Simulation summary

Task: estimate the r²SCAN result for a Nb-on-Ta substitution (site 1 of 3) in Ta2S3 [No. 182] (1/24 substitution).
Answer: density of states within about 0.4 eV of the Fermi level 0.447 states/eV per atom

Task: estimate the GGA-PBEsol result for a neutral Sb-site vacancy (site 1 of 3) in ordered AlP0.4Sb0.6 [No. 160] (simulation box of 70 atoms) (remark: doubtful: the moment doesn't fit the electron count, so bands are partly filled on this k-mesh).
Answer: theoretical widest gap near the Fermi level 0.274 eV and theoretical gap between filled and empty levels 0.000 eV

Q: What does r²SCAN give for CoPSe [No. 61]?
A: The shear modulus (Hill average) is 113.5 GPa, the Young's modulus (Hill average) is 267.1 GPa, the Poisson's ratio (Hill average) is 0.177, the longitudinal speed of sound in a polycrystal is 6.746 km/s, the transverse speed of sound in a polycrystal is 4.226 km/s and the elastic Debye temperature is 565.5 K.

Q: What does GFN1-xTB (tight binding) give for Nb16ZrV [No. 12]?
A: The volume is 18.8 Å³ per atom.

Q: What does r²SCAN+rVV10 give for the (100) surface of Rb2MnHgCl6 [Fm-3m] (10.8 Å film) (remark: not the ground state)?
A: The largest spin moment on one atom is 4.478 μB.

Task: estimate the HSE12s result for a (110)-oriented Ta4Rh5In surface [No. 123] (slab thickness = 4.1 Å).
Answer: density of states within about 0.2 eV of the Fermi level 0.618 states/eV per atom

Task: estimate the r²SCAN result for Zr2ZnO [No. 63].
Answer: elastic Debye temperature 429.3 K

Q: What does r²SCAN give for a (101)-oriented Sc5Ru4In surface [No. 123] (slab thickness = 6.3 Å)?
A: The theoretical band gap is 0.00 eV.

Task: estimate the HSE result for Sr2MgPd4Si3 [No. 115].
Answer: density of states within about 0.4 eV of the Fermi level 0.425 states/eV per atom

Q: What does vdW-DF3-opt1 give for a (010)-oriented Zr2CoNi surface [No. 11] (slab thickness = 8.0 Å) (remark: doubtful: it includes the strain energy of another functional's geometry)?
A: The surface energy is 2.18 J/m².

Q: What does HSE give for the (110) surface of Ga2AsBi [I-42d] (6.4 Å film)?
A: The theoretical smallest direct gap is 0.818 eV.

Task: estimate the GGA-PBEsol result for a vanadium-on-Ta substitution in WC-type TaN (1/18 substitution).
Answer: substitution energy 0.21 eV

Task: estimate the MVS result for a (110)-oriented TiPdNiGa surface [No. 216] (slab thickness = 8.5 Å).
Answer: density of states within about 0.2 eV of the Fermi level 0.727 states/eV per atom

Q: What does GGA-PBEsol give for Cd substituting for Al in InAlSb2 [R3m] (under -1% of biaxial strain in the (0001) plane ({111} on the underlying cubic axes), 25% Cd)?
A: The theoretical gap between filled and empty levels is 0.000 eV and the theoretical widest gap near the Fermi level is 0.247 eV.

Task: estimate the r²SCAN result for a Na-on-Ca substitution in Ba3Sr3Ca [No. 176] (doped with 25% sodium).
Answer: density of states within about 0.4 eV of the Fermi level 1.442 states/eV per atom

Task: estimate the GGA-PBEsol result for a (010)-oriented ThZrTiO6 surface [No. 8] (slab thickness = 3.9 Å).
Answer: electron affinity 3.04 eV